formula, symmetry, system, theory, remark, result
AlN (P63mc) with O on 1.39% of the N sites (6.7×10²⁰ cm⁻³), -, "periodic array of neutral dopants, at the undoped r2SCAN lattice, no spin-orbit coupling", TASK on r2SCAN geometries, the same calculation in HSE06 missed its lab check, "Burstein–Moss shift ΔEBM (undoped host, rigid bands, same electron concentration) 0.800 eV; rigid-band electron optical effective mass of the undoped host at equal carrier density 0.453 m₀; unscreened plasma frequency ħω_p (rigid-band model of the undoped host, same electron density) 1.43 eV"
Al(CH3)2–H bond-breaking step AlH(CH3)2* → Al(CH3)2* + H* on Al-terminated Al3Ti(110) with 3.6 CH3CH(CH3)O nm⁻² preadsorbed, -, 1.4 nm² surface supercell, rev-vdW-DF2, "this method missed its lab check on clean surfaces' barriers; the layer rearranges into a higher form than its reference, and a lower one may exist; the barrier may be too low, as DFT didn't follow the whole path; it binds differently on the clean surface", "change in apparent activation energy relative to the clean surface, both measured from the gas phase 1.19 eV"
diamond-cubic Ge, Fd-3m, "boron–vacancy complex (B_Ge–V_Ge), total magnetic moment 1 μB for q = -2 and 0 μB for q = -3", hybrid DFT (HSE06), the pair isn't bound at some charges; less sure for a partly filled level; depends on the cell's size, trap level Et − Ev (2-/3-) 0.61 eV; trap depth Ec − Et (2-/3-) 0.19 eV
NTa, P-62m, "gallium atom occupying a nitrogen lattice site (Ga_N), Δμi ≤ 0 and vacancy E_f ≥ 0 as the only bounds on the rich limits, no limits from other compounds", RPBE on r2SCAN geometries, not checked against measurements; may not be converged with the cell's size, "solution energy of Ga under Ta-rich conditions, relative to bulk Ga 5.12 eV; solution energy of Ga under N-rich conditions, relative to bulk Ga 7.09 eV"
bare TiN(100), -, "C atom (in C11H10Co2O5; bonded to O and Co; one of 4 alike) of the adsorbed product of the step CCTBA → CO* + C11H10Co2O5* (CCTBA dissociates at its Co-C bond), coverage 0.86 per nm²", PBEsol ΔSCF on r2SCAN+rVV10 geometries, "its lab check passed, but had no case like this; the product may have lower forms", "C 1s core-level binding energy (CLBE, Fermi-level reference, aligned to one measured peak) 286.08 eV"
reaction ZrCpCl3* → ZrCl3* + (Cp)* on Al-terminated D023-ZrAl3(110), -, -, RPBE//rev-vdW-DF2, this method puts whole depositions too far uphill, ΔE of reaction with adsorbates at infinite separation 0.33 eV
gaseous Al(SiH3)Cl, -, name: chloro(silyl)aluminium, binary-encounter-Bethe (BEB) theory on G0W0 levels//ωB97X-D3(BJ), not checked against measurements, electron collisional ionisation rate coefficient in a Maxwellian plasma with kT_e = 2 eV 6.1e-16 m³/s; electron collisional ionisation rate coefficient in a Maxwellian plasma with kT_e = 3 eV 4e-15 m³/s; electron collisional ionisation rate coefficient in a Maxwellian plasma with kT_e = 5 eV 2.3e-14 m³/s; electron collisional ionisation rate coefficient in a Maxwellian plasma with kT_e = 10 eV 1e-13 m³/s
entrance-channel complex of the gas-phase Al(C2H5)3 + CH3SH → Al(C2H5)2(CH3S) + C2H6 protolysis, -, spin-zero state, ωB97M-V//ωB97X-D3(BJ), not checked against measurements, "H_rel (298 K, separated reactants as zero) -60.3 kJ/mol"
a-InGaO (In:Ga = 1:5), -, "O atom (bonded to 1 In and 2 Ga; 2.46 Å from the defect) at an O vacancy holding one H (charge -1; as H on metal; the missing O was bonded to 1 In and 2 Ga; nearest metals Ga at 1.4 Å, Ga at 1.6 Å, In at 2.4 Å, Ga at 2.8 Å and Ga at 3.4 Å)", HSE06 on r2SCAN geometries, "such values missed their lab check; a learned potential made the glass; metals trap two of the electrons, and in HSE06 such forms are almost never as stable as charge +1", ¹⁷O quadrupolar coupling constant C_Q 5.51 MHz
"Rh(100) surface with adsorbed 1,3-cyclohexadiene", -, "1.82 nm² cell, chd: 1,3-cyclohexadiene", RPBE//rev-vdW-DF2, "not checked against measurements; a forced packing, past saturation", average adsorption energy per adsorbate at a coverage of 3.3 nm⁻² (negative if bound) 0.09 eV
amorphous TiSi2O6 with one added Ru atom, -, "total charge +2, EF halfway between the band edges, sample mean over cells with the metal at each cell's lowest-energy site", PBEsol on r2SCAN geometries, not checked against measurements; a learned potential made the glass, insertion energy relative to bulk Ru 2.72 eV; solution energy relative to an isolated Ru atom -5.04 eV
a-GaZnO (Ga:Zn = 5:1), -, "Ga atom (neighbours O at 1.84, 1.86, 1.87 and 1.94 Å; nearest metal Ga at 2.97 Å; 2.35 Å from the defect) at interstitial H (charge +1; as a hydroxyl; nearest metals Ga at 2.3 Å, Ga at 2.8 Å, Ga at 2.9 Å, Zn at 2.9 Å and Ga at 3.1 Å)", HSE06 on r2SCAN geometries, such values missed their lab check; a learned potential made the glass, ⁷¹Ga C_Q -14.7 MHz; quadrupole asymmetry parameter η 0.87
a-InGaZnO (In:Ga:Zn = 1:1:2), -, "O atom (neighbours Ga at 1.86 Å (which has 4 O), Zn at 1.97 Å (4 O), Zn at 2.10 Å (4 O), In at 2.39 Å (6 O)), sample 7, generated by quenching, no defect introduced, smeared by 1 eV, energy axis anchored to the peak position measured for ZnO", LAK with a full core hole on r2SCAN geometries, not checked against measurements; a learned potential made the glass, O K-edge XAS peak cross-section (1st of 2 peaks) 1.51 Mb; O K-edge XAS intensity at the top of peak 2 of 2 (as a cross section) 0.44 Mb
nitrogen vacancy near the SiO2/GaN(1-100) interface, -, "0.5 angstroms inside the GaN from interface 1, at a site with 3 Ga and 1 Si bonds", hybrid DFT (HSE06), one site in one model; the defect moves or rebonds away from this site; includes a wider rearrangement of the stack; this method missed its lab check; includes rebonding, ΔQ = (Σ mi ΔR_i²)^½ between charge states +3 and +1 10.2 amu^½ Å
first intermediate in the aqueous cleavage of the Ge-O bond of Ge(OH)3-OSiH3 (a cluster model of SiGe's oxide) by HF, -, "no further explicit waters, etchant at 1 mol/L, associative path; at this point: adduct", B3LYP-D4/C-PCM, -, d(Ge–O) for the bond to the leaving group 1.774 Å; new Ge–F bond length 1.816 Å; angle between the newly formed bond and the leaving-group bond 96 °
"Mn in place of Ir at the IrAl(110) / TaN(0001) (WC-type, Ta-terminated) coincidence interface", -, "substitution at the most compressed Ir site, coverage one solute per 1.14 nm², 9 and 16 surface cells matched, relative rotation 5.9°, TaN strained -0.4% and -4.2%", DFT (r2SCAN), "not checked against measurements; an idealized interface, with no sites tried inside the TaN", energy change on moving the solute from a substitutional site in bulk IrAl to the segregation site 0.74 eV
4H-SiC(0001) slab with one H adsorbed on every first-layer Si atom, -, "band of the skeletal bend at N bonded to two C and Hf (mixed with the skeletal bend at Hf bonded to three N and Si; torsion of CH3 bonded to N; 2 modes per cell) at the reacting site after the step Si-H* + Hf(NMe2)4 → Si-Hf(NMe2)3* + HNMe2, 1.0 nm² supercell", r2SCAN+rVV10, "the product may have lower forms; less sure, as it couples to atoms that were held", weight of the assigned motion in the band 28 %
a-GaZnO (Ga:Zn = 1:2), -, "O atom (bonded to 1 Ga and 2 Zn; to 1 Ga and 3 Zn without the defect; 2.76 Å from the defect) at an O vacancy (charge +2; the missing O was bonded to 4 Zn; nearest metals Zn at 2.4 Å, Zn at 2.5 Å, Zn at 2.7 Å, Zn at 2.8 Å and Zn at 3.2 Å)", LAK on r2SCAN geometries, such values missed their lab check; a learned potential made the glass, ¹⁷O quadrupolar coupling constant C_Q 5.06 MHz
PbZr0.5Ti0.5O3(001) thin-film capacitor (polar tetragonal P4mm phase) with Co-terminated CoAl(001) electrodes at zero bias (short circuit), -, "17 cation planes thick, ending in (Zr,Ti)O2, ordered alloy, CsCl-type CoAl strained to fit the film, abrupt single-domain model", spin-polarized r2SCAN+rVV10 on geometries relaxed without spin, "the same calculation in HSE06 missed its lab check; sensitive to spin; a band edge is near the Fermi level in r2SCAN+rVV10, so carriers may spill into the film", electron Schottky barrier height with polarization pointing away from the interface 0.97 eV; φBn at the interface where P points from the film into the electrode 0.11 eV; hole barrier Φh at the interface with negative bound polarization charge 1.85 eV; hole injection barrier at the electrode to which the polarization points 2.71 eV
α-cristobalite SiO2(101) with 4.9 single silanols per nm², -, "reaction O-SiH(OH)2* + H2O → O-Si(OH)3* + H2 (co-reactant's ligand exchange; following O-H* + SiH(NMe2)3 → O-SiH(NMe2)2* + HNMe2 and then O-SiH(NMe2)2* + H2O → O-SiH(NMe2)(OH)* + HNMe2 and then O-SiH(NMe2)(OH)* + H2O → O-SiH(OH)2* + HNMe2; the grafted Si is bonded to one O of the surface), 1.63 nm² cell", r2SCAN+rVV10, -, saddle-point distance R(Si···O) of the bond formed in the reaction 1.75 Å; saddle-point distance R(H···O) of the bond formed in the reaction 1.35 Å; dTS(H-H) for the new bond 1.04 Å; interatomic O-H distance at the TS for the shorter of two bonds that break 1.08 Å; interatomic O-H distance at the TS for the longer of two bonds that break 1.18 Å; TS bond length of the scissile Si-H bond 1.83 Å
vacancy on the Ga site near the interface of HfO2 and GaN (0001), -, "1.6-Å depth in GaN relative to interface 2, (000-1) (N-polar) GaN face adjoining HfO2, bonded to 4 N atoms", hybrid DFT (HSE06), one site in one model, "total spin magnetisation in charge state +2 1 μB; smallest N-N interatomic distance across the vacant site (charge state +2) 1.16 Å; largest atomic Hirshfeld spin population, on N, charge state +2 0.45 μB"
a-In-Ga-Zn-O (In:Ga:Zn = 1:1:4) containing an H_i defect, -, sample-averaged, HSE06 (relaxed in HSE06) + transition-state theory with r2SCAN prefactors, "a learned potential made the glass; the activation energy is too high, to judge by measurements", log10 of the defect diffusion coefficient in cm²/s for charge state +1 at 100 °C -16.4; log10 of the defect diffusion coefficient in cm²/s for charge state +1 at 200 °C -13.2
monoclinic O2Zr, P21/c, "gallium–silicon complex (Ga_Zr–Si_Zr), q = -1", DFT (r2SCAN), such values missed their lab check, initial-state O 1s core-level binding energy shift relative to the pristine crystal for an atom 2.9 Å from the defect center -0.31 eV; initial-state O 1s core-level binding energy shift relative to the pristine crystal for an atom 3.0 Å from the defect center 0.20 eV; initial-state O 1s core-level binding energy shift relative to the pristine crystal for an atom 3.4 Å from the defect center -0.65 eV; initial-state O 1s core-level binding energy shift relative to the pristine crystal for an atom 3.6 Å from the defect center -0.18 eV; initial-state O 1s core-level binding energy shift relative to the pristine crystal for an atom 3.8 Å from the defect center -0.82 eV; initial-state O 1s core-level binding energy shift relative to the pristine crystal for an atom 4.4 Å from the defect center -0.78 eV
substitutional lanthanum on an zirconium site in a-Ru50Zr50, -, averaged over sites, RPBE on r2SCAN geometries, not checked against measurements; a learned potential made the glass; only 1 site gave a value, substitutional formation energy referenced to bulk La and bulk Zr 1.09 eV